DFT-r2SCAN run on K2CdCl4 (#12) (remark: doubtful) finished: harmonic average of the effective mass of holes over crystal directions = 1.414 m_e
DFT-r2SCAN run on FeNi4Cu2 (#12) finished: K0 = 194 GPa
DFT-PBEsol run on VCo2 (#71), fixed VPt2 cell (remark: doubtful) finished: K0 = 45 GPa
LAK run on Sr3Hf2S7 (#139), fixed Ba3Hf2S7 cell finished: effective mass of electrons = 0.30 m_e